{"compound": "Ca6Sn2NF(111) surface", "space_group": "Fm-3m, No. 225", "method": "DFT (r2SCAN)", "ionisation energy [eV]": 3.38}